DFT results

At the a mean-field microkinetic model on r²SCAN+rVV10//rev-vdW-DF2 (worse than guessing on published processes) level, TiSi2 thermal ALD with sequential TiF4 and Si3H8 pulses on Si-terminated C54-type TiSi2(111) (doses: 10 Pa for 2 s then 100 Pa for 10 s, with 5 s purges) (remark: this model missed its lab check; some by-products' volatility is assumed; saturation is unsure, as dense layers rebuild the surface; a dose's limit may be the assumed depth at some temperatures; near this end, the outcome rests on a by-product's vapour pressure, which is very unsure) shows a high-temperature end of the ALD window for a scan from 50 to 400 °C of 400 °C.
According to DFT (r2SCAN), an O-site vacancy in monoclinic gallium(III) oxide (charge 0, on the O site with 3 Ga at 1.84 to 1.94 Å, atom: Ga with 5 O at 1.90 to 2.03 Å, 2.1 Å from the defect) (remark: the vacancy's electrons may be shared out unevenly) has a net Bader charge on Ga in the ground state of 1.89 e and a Δq_Bader(Ga) relative to the pristine bulk of -0.11 e.
According to DFT-PBEsol, the band of the Si-O stretch of OH bonded to Si (mixed with the Si-O stretch of O bonded to Hf and Si; motion of the slab's own bonds; 2 modes per cell) at the reacting site after the step O-H* + O-Hf(C5H5)(NMe2)2* → (O)2Hf(C5H5)(NMe2)* + HNMe2 (earlier: HfCp(NMe2)3 binds at O-H and loses NMe2 as HNMe2) on a-SiO2 with 4.1 surface OH sites per nm² (supercell cross-section 1.5 nm²) (remark: not checked against measurements; one small patch, and a learned potential made the glass; the product may have lower forms) has an out-of-plane IR intensity per cell of 5.8 km/mol.
At the ωB97M-V//ωB97X-D3(BJ) level, the reactant complex of the gas-phase oxidative addition IrCl(CO)2 + SiH2Cl2 → IrH(SiHCl2)Cl(CO)2 (singlet) (remark: not checked against measurements) shows an enthalpy relative to the separated reactants at 298 K of -73.5 kJ/mol.
According to r²SCAN+rVV10, a freestanding Hf0.5Zr0.5O2 membrane with (201) faces and 8 cation layers, derived from the antipolar orthorhombic Pbca polymorph (10.0 x 5.2 x 5.1 Å reference cell for hkl, interleaved Hf and Zr planes, uncovered surfaces) (remark: not checked against measurements) has an average Bader charge per cation in cation layer 1 from each surface, both sides averaged of 2.59 e, an average Bader charge per cation in cation layer 2 from each surface, both sides averaged of 2.65 e, an average Bader charge per cation in cation layer 3 from each surface, both sides averaged of 2.67 e and an average Bader charge per cation in cation layer 4 from each surface, both sides averaged of 2.67 e.
At the rev-vdW-DF2//r²SCAN+rVV10 level, the reaction O-H* + HfCl4 → O-HfCl3* + HCl at a full inhibitor layer of acetylacetone (enol) (bound by Hacac + OH* → C5H7O2* + H2O; 3.0 per nm²) on hydroxylated monoclinic ZrO2 (-111) surface with a bridging OH density of 4.5 nm⁻² (simulation cell cross-section 1.33 nm²) (remark: not checked against measurements; from a constrained structure, not a true saddle) shows an energy of the transition state with respect to the separated reactants of 0.49 eV, an energy barrier with respect to the adsorbed state of 0.81 eV and a shift of the transition-state energy by the inhibitor, inhibited less uninhibited surface, each at its best site of 2.45 eV.
According to r²SCAN-D4//ωB97X-D3(BJ), the gas-phase protolysis NiCp2 + CH3OH → Ni(CH3O)Cp + CpH (remark: the same calculation in ωB97M-V missed its lab check on activation energies; the saddle lies below the separated products) has an activation enthalpy ΔH‡ at 298 K for the triplet pathway from isolated reactants of 78.6 kJ/mol.
According to rev-vdW-DF2, SiHF3 on Mo(321) (remark: this method missed its lab check on binding energies; some starts fell apart, so it may be short-lived) has a ΔG_ads (harmonic approximation, 200 °C, 10 Pa) of 0.76 eV, a ΔG_ads (harmonic approximation, 300 °C, 10 Pa) of 0.99 eV and a ΔG_ads (harmonic approximation, 400 °C, 10 Pa) of 1.20 eV.
At the ωB97M-V//r²SCAN+rVV10 level, MoO2Cl2 adsorbed on H-terminated Ge(100)-(2×1) with one H per dimer atom (coverage 0.78 × 10¹⁴ cm⁻², molecular state) (remark: not checked against measurements; at best metastable, as a reacted form is lower in r2SCAN+rVV10) shows an adsorption energy (negative if bound) of -0.52 eV.
At the r²SCAN+rVV10 level, tetragonal (P42/nmc) HfO2 with Nd on 12.5% of the cation sites and compensating vacancies on 3.12% of the O sites (stress-free, one quasi-random Hf28Nd4O62 cell) (remark: not checked against measurements; the tetragonal cell is distorted, and is tetragonal only on average; the cell is held, and may deform if free) shows an ε∞ (mean) of 4.69.
At the DFT (r2SCAN) level, the (111) face of ruthenium aluminide [Pm-3m, cubic] (Ru termination, Al site 0.73 Å deeper than the outermost atom, 15.5 Å slab with Al-terminated back face, cleaved at a 0.86 Å interplanar gap, geometry optimized with 1×1 periodicity) (remark: r2SCAN probably overstates the clean faces' magnetism) shows an atomic displacement along the outward surface normal from the bulk-truncated position of -0.04 Å, a lateral atomic relaxation from the bulk-truncated position of 0.00 Å, a partial charge from Bader analysis of 1.79 e, a shortest aluminum-ruthenium distance of 2.531 Å and a local magnetic moment of 0.03 Bohr magnetons.
At the r²SCAN+rVV10 level, wurtzite-structure AlN with 16.7% of its cation sites occupied by Lu ((0001) layer biaxially strained by +3%, one quasi-random Al40Lu8N48 structure, one polar domain) shows a clamped-ion piezoelectric stress constant e33 of -0.29 C m⁻², an e33^int of 2.85 C m⁻² and a clamped-ion elastic constant C33 of 374 GPa.